First-principles data

Calculations on an O atom (bonded to 4 In; 3.32 Å from the defect) at two interstitial H from a split H2 (charge 0; as one H on metal and a hydroxyl; the metals nearest to either H are In at 1.9 Å, In at 2.1 Å, In at 2.6 Å, In at 2.6 Å and In at 3.1 Å) in am-In2O3 with LAK on r2SCAN geometries (remark: such values missed their lab check; a learned potential made the glass; includes a lasting rearrangement of the glass; the sign means little, as η is near 1) yield a C_Q (e²qQ/h) of ¹⁷O of 1.69 MHz.
Calculations on an O atom (bonded to 1 In and 3 Zn at 2.03 to 2.21 Å) in amorphous oxide with a metal composition of In:Ga:Zn = 2:1:3 (melt-quench model no. 5, without defects) with LAK on r2SCAN geometries (remark: such values missed their lab check; a learned potential made the glass) yield a C_Q (e²qQ/h) of ¹⁷O of -2.89 MHz.
Calculations on an O atom (bonded to 4 In at 2.14 to 2.26 Å) in amorphous In-Zn-O with In:Zn = 5:1 (melt-quench model no. 5, without defects) with LAK on r2SCAN geometries (remark: such values missed their lab check; a learned potential made the glass; the sign means little, as η is near 1) yield a C_Q (e²qQ/h) of ¹⁷O of 1.80 MHz.
Calculations on an O atom (bonded to 2 In and 2 Ga; 2.89 Å from the defect) at interstitial H (charge -1; as H on metal; nearest metals In at 1.8 Å, In at 2.2 Å, In at 2.8 Å, Ga at 3.6 Å and In at 3.6 Å) in amorphous oxide with a metal composition of In:Ga:Zn = 3:1:1 with r²SCAN (remark: such values missed their lab check; a learned potential made the glass; the structure isn't a minimum in HSE06; usually not the lowest form at this charge; includes a lasting rearrangement of the glass) yield a C_Q (e²qQ/h) of ¹⁷O of 1.70 MHz and a η_Q of 0.45.
Calculations on an O atom (bonded to 2 In and 1 Ga; 2.17 Å from the defect) at interstitial H (charge +1; as a hydroxyl; nearest metals Ga at 2.4 Å, Ga at 2.5 Å, In at 3.0 Å, Ga at 3.2 Å and Ga at 3.3 Å) in amorphous In-Ga-O with In:Ga = 1:2 with r²SCAN (remark: such values missed their lab check; a learned potential made the glass; includes a lasting rearrangement of the glass) yield a C_Q (e²qQ/h) of ¹⁷O of 4.03 MHz and a η_Q of 0.38.
Calculations on an O atom (bonded to 4 In; 2.61 Å from the defect) at an O vacancy holding two H (charge 0; as two H on metals; the missing O was bonded to 4 In; nearest metals In at 2.2 Å, In at 2.2 Å, In at 2.2 Å, In at 2.4 Å and In at 3.7 Å) in amorphous In-Ga-O with In:Ga = 3:1 with r²SCAN (remark: such values missed their lab check; a learned potential made the glass) yield a C_Q (e²qQ/h) of ¹⁷O of -3.15 MHz and a η_Q of 0.57.
With HSE06 on r2SCAN geometries, we obtain for an O atom (bonded to 4 Zn; 3.10 Å from the defect) at an O vacancy (charge +2; the missing O was bonded to 4 Zn; nearest metals Zn at 2.3 Å, Zn at 2.4 Å, Zn at 2.6 Å, Zn at 3.3 Å and Zn at 3.4 Å) in amorphous Ga-Zn-O with Ga:Zn = 1:5 (remark: such values missed their lab check; a learned potential made the glass) a C_Q (e²qQ/h) of ¹⁷O of -1.31 MHz.
With HSE06 on r2SCAN geometries, we obtain for an O atom (bonded to 3 Ga; to 2 Ga without the defect; 3.09 Å from the defect) at interstitial H (charge -1; as a hydroxyl; nearest metals Ga at 2.4 Å, Ga at 2.5 Å, Ga at 2.8 Å, Ga at 3.0 Å and Ga at 3.0 Å) in am-Ga2O3 (remark: such values missed their lab check; a learned potential made the glass; metals trap two of the electrons; includes a lasting rearrangement of the glass) a C_Q (e²qQ/h) of ¹⁷O of 6.52 MHz.